Bi5Al3Br12 (space group R-3c) by r2SCAN+rVV10 => average net Bader charge per Bi atom 0.44 e, average net Bader charge per Al atom 2.36 e, average net Bader charge per Br atom -0.77 e
C10H10Cl3MnN2O (space group P-1) by r2SCAN+rVV10 => first-neighbor distance r(H–O) 0.97 Å, first-neighbor distance r(H–C) 1.08 Å, first-neighbor distance r(N–C) 1.34 Å, first-neighbor distance r(N–Mn) 2.06 Å, first-neighbor distance r(H–Cl) 2.13 Å, first-neighbor distance r(Mn–Cl) 2.22 Å
Mg2Co3Sn (space group P63/mmc) by r2SCAN => magnetic moment 0.8 μB per atom
Sc4CSe3 (space group Cmmm) by r2SCAN => stiffness coefficient c11 177 GPa, stiffness coefficient c12 60.2 GPa, stiffness coefficient c13 69.0 GPa, stiffness coefficient c22 184 GPa, stiffness coefficient c23 37.5 GPa, stiffness coefficient c33 199 GPa
GdPtSn (space group P-62m) by r2SCAN => ΔHf -1.1 eV atom⁻¹
LaY5Al3 (space group P-62m) by r2SCAN => bulk modulus B 53 GPa
CaInBi (space group Cmcm) by r2SCAN+rVV10 => solar absorptance αs (opaque) 55 %, daylight transmittance of a 10 nm film 18 %, hyperbolic bandwidth 0.00 eV, mean interband ε″ (800–2500 nm) 5.1
Bi6MgO4(PO4)4 (space group P-1) by r2SCAN => r2SCAN band gap without spin-orbit coupling 3.95 eV
BaSrYSbO6 (space group F-43m) by r2SCAN shifted to the HSE06 gap => direct absorption edge (α = 10 μm⁻¹) 6.91 eV, direct absorption coefficient at 589 nm 0.00 per μm, ideal solar cell efficiency η (thickness L = 0.5 μm, direct absorption) 0.0 %
AgBi2VO6 (space group R3) by r2SCAN (remark: elastically unstable) => stiffness coefficient c15 3.8 GPa
CrRhPt4 (space group Fddd) by r2SCAN => ρλ product along the least favorable axis 12.7 ×10⁻¹⁶ Ω m²
Sr2HfZrAs4 (space group P2/m) by r2SCAN => first-neighbor distance r(Hf–As) 2.75 Å, first-neighbor distance r(Zr–As) 2.77 Å, first-neighbor distance r(Sr–As) 3.08 Å
BiCuPdTe3 (space group P2_12_12_1) by r2SCAN+rVV10 => volume per atom 27 A^3/atom
RuZn2 (space group I4_1/amd) by r2SCAN => dNN(Zn–Zn) 2.56 Å, first-neighbor distance r(Ru–Zn) 2.59 Å
Pd8AuGe2 (space group Immm) by r2SCAN => imaginary dielectric function ε2 (interband only) at 0.5 eV 88, imaginary dielectric function ε2 (interband only) at 0.75 eV 51, imaginary dielectric function ε2 (interband only) at 1 eV 43, imaginary dielectric function ε2 (interband only) at 1.25 eV 32, imaginary dielectric function ε2 (interband only) at 1.5 eV 29, imaginary dielectric function ε2 (interband only) at 2 eV 18
C18H10S2 (space group P2_1/c) by r2SCAN+rVV10 => ΔHf 0.1 eV atom⁻¹